Calculated properties

Calculations on WO₂F* on Si-terminated tetragonal WSi₂(112) with O* preadsorbed at 4.8 nm⁻² (1.24 nm² cell) with RPBE//rev-vdW-DF2 (remark: the same calculation in rev-vdW-DF2 missed its lab check on clean surfaces; the surface itself rearranges) yield an adsorption energy (negative if bound) of -2.95 eV and a change in adsorption energy from the clean surface (positive if weaker) of 0.55 eV.

Calculations on initially pristine MgO (100), with 0.7 O per nm² replaced by S (1.41 nm² cell) with r2SCAN+rVV10 yield a mean Bader charge (added S bonded to 4 Mg) of -1.68 e and a mean S-Mg bond length (added S bonded to 4 Mg) of 2.446 Å.

Calculations on a single O atom inserted into amorphous W₃₉Si₂₃N₃₈ (in one cell, at the highest saddle of the easiest endless path, with nearby atoms Si 1.70, Si 1.81, N 2.34 Å away, without zero-point energy) with PBEsol on rescaled r2SCAN geometries (remark: not checked against measurements; a most stable site has a host atom moved to another place, and a lower one may have been missed; for H in metallic glasses such barriers are mostly above the measured ones; a learned potential made the glass) yield an activation energy of diffusion of 2.74 eV.

Calculations on an As dangling bond (backed by two Ga and one As) with S in place of the As near the interface of Al2O3 on As-terminated GaAs(001) (1.2 Å into the GaAs from interface 2, the lower As-terminated (001) face of GaAs against Al2O3) with r²SCAN (remark: one site in one model; not checked against measurements) yield a passivation reaction energy (negative if exothermic) exchanging atoms with orthorhombic S8 and grey As (Fermi level at mid-gap of GaAs) of -0.21 eV.

With harmonic transition-state theory on optB88-vdW//rev-vdW-DF2, we obtain for HCO* → CH* + O*, Al/Cu-terminated θ-CuAl₂(101) (remark: the same calculation in rev-vdW-DF2 missed its lab check on barriers; the surface itself rearranges) a log10 of the forward rate constant in s⁻¹ (200 °C) of 12.8, a log10 of the forward rate constant in s⁻¹ (300 °C) of 12.9 and a log10 of the forward rate constant in s⁻¹ (400 °C) of 13.0.

With LC-ωPBE-D3(BJ)/SMD//B3LYP-D4, we obtain for the oxidation of the Ge–Si bond in GeH(SiH₃)(OH)-SiH₃ (a cluster model of SiGe) by aqueous H₂O₂ in the presence of F⁻ (3 further explicit waters, etchant at 1 mol/L, its parts already together, multistep oxidation) (remark: this method missed its lab check; the change with temperature is unreliable; ωB97M-V's barriers for Ge and SiGe are far above those from measured etch rates) a log10 of the Eyring rate per bond in s⁻¹ (80 °C, 1 mol/L of preassociated etchant) of -6.6.

Calculations on the reaction of adsorbed WF₆ with adsorbed Si(CH₃)₃ to form adsorbed WF₅ and SiF(CH₃)₃ on W(110) with r2SCAN+rVV10//rev-vdW-DF2 (remark: this method puts whole depositions too far uphill; an adsorbed state has a lower form, perhaps behind a barrier) yield a reaction energy (each species adsorbed separately) of -1.47 eV.

With HSE06 on r2SCAN geometries, we obtain for an In atom (neighbours O at 2.02, 2.08, 2.18 and 2.49 Å; H at 1.78 Å; nearest metal In at 3.12 Å; 1.78 Å from the defect) at interstitial H (charge -1; as H on metal; nearest metals In at 1.8 Å, In at 2.0 Å, Ga at 2.8 Å, Ga at 2.8 Å and In at 3.2 Å) in amorphous In-Ga mixed oxide with a molar In-to-Ga ratio of 1:5 (remark: such values missed their lab check, which had only other elements; a learned potential made the glass; usually not the lowest form at this charge; includes a lasting rearrangement of the glass) a quadrupole coupling C_Q of ¹¹⁵In of -369 MHz and a field-gradient asymmetry η of 0.28.

Calculations on an In atom (with a share of the trapped electrons; neighbours O at 2.17, 2.23, 2.31 and 2.34 Å; nearest metal Ga at 2.76 Å; 1.94 Å from the defect) at an O vacancy holding one H (charge -1; as H on metal; the missing O was bonded to 1 In and 2 Ga; nearest metals Ga at 1.7 Å, Ga at 1.9 Å, In at 1.9 Å, In at 3.2 Å and In at 3.3 Å) in amorphous In-Ga mixed oxide with a molar In-to-Ga ratio of 2:1 with HSE06 ΔSCF on r2SCAN geometries (remark: not checked against measurements; a learned potential made the glass; it may ionize in a larger cell; metals trap two of the electrons, and in HSE06 such forms are almost never as stable as charge +1; without the cell's charged background, about 0.2 eV higher per unit of positive charge) yield a core-level In 3d binding-energy shift (relative to its element's mean in the defect-free film) of -0.24 eV.

Calculations on vacancy-mediated silver diffusion in RhAl intermetallic (Pm-3m) (on Rh's site, paired with a vacancy of Rh) with r²SCAN (remark: this method missed its lab check; an upper bound) yield an activation energy of diffusion at a fixed vacancy concentration of 3.34 eV.

With r2SCAN+rVV10//rev-vdW-DF2, we obtain for the reaction Sc(MeCp)* + H* → Sc* + MeCpH* on Sc/Si-terminated ScSi(010) (axes c < a < b) (MeCpH: 1-methylcyclopentadiene) (remark: the same calculation in rev-vdW-DF2 missed its lab check; the saddle is only one stage's, and another may be higher; a lower path, on which other bonds change too, may exist; DFT didn't follow the whole path) an activation barrier from the separately adsorbed reactants of 2.79 eV.

With HSE06, we obtain for Nb on C's site in C (Fd-3m) (charge 0, spin 1/2, about D2d symmetry, nucleus: C with 4 C at 1.54 to 1.56 Å, 2.96 Å from the atom with the most spin, mean of 4 alike) an isotropic ¹³C hyperfine coupling a of -1.58 MHz, an axial ¹³C hyperfine coupling b (A∥ = a + 2b) of 0.55 MHz, a net spin on the atom (in its Voronoi cell) of -0.001 electrons and a net p spin on the atom (in its PAW sphere) of -0.001 electrons.

With r2SCAN-D4/SMD//B3LYP-D4 with no outer waters and a literature proton hydration energy, we obtain for the acid dissociation [Ta(C₃H₂O₄)(C₃H₃O₄)(OH)₂(H₂O)] ⇌ [Ta(C₃H₂O₄)(C₃H₃O₄)(OH)₃]⁻ + H⁺ in water (ligand, in any protonation state: malonate) (remark: the same calculation in ωB97M-V/SMD missed its lab check; the method's mean absolute error on like measurements is 4.0 log units) a pKa at 25 °C of -5.1.

With r2SCAN on r2SCAN+rVV10 geometries, we obtain for a C atom (bonded to 2 H, O and C) of intact adsorbed BuOH on bare Co(0001) (coverage 1.19 per nm²) a Bader charge of C (ground state) of 0.44 e, a Bader charge of C (with the core hole, counting its charge) of -0.63 e and an adsorbate's gain of Bader electrons with the core hole (which overstates the charge transfer) of 0.41.

Calculations on the band of the Si-O stretch of OH bonded to Si (mixed with the bend of OH bonded to Si; motion of the slab's own bonds; 2 modes per cell) at the reacting site after the step O-Mo(NMe2)3* → O-MoH(NMe2)2* + MeN=CH2 (earlier: Mo(NMe2)4 binds at O-H and loses NMe2 as HNMe2) on α-cristobalite SiO2(101) with 4.9 single silanols per nm² (1.6 nm² cell) with r2SCAN+rVV10 (remark: not checked against measurements; the product may have lower forms) yield an infrared intensity (per cell, field normal to the surface) of 85 km/mol.

Calculations on a Si dangling bond (backed by three Si) near the interface of HfO2 on Si(001) (0.7 Å into the Si from interface 2, the lower (001) face of Si against HfO2, total charge 0, reaction: among the atoms of Si-H + HCl, a step that breaks Si-H, O-H and Hf-Cl and forms Si-Cl, Hf-Cl, Hf-H and H-H) with r2SCAN + transition-state theory with a kT/h prefactor (remark: one path at one site in one model; a more direct path may be much lower; not checked against measurements) yield a log10 of the zero-point-corrected forward rate per second (at 125 °C) of -4.0, a log10 of the zero-point-corrected forward rate per second (at 400 °C) of 3.2, a log10 of the zero-point-corrected reverse rate per second (at 125 °C) of -6.4 and a log10 of the zero-point-corrected reverse rate per second (at 400 °C) of 1.7.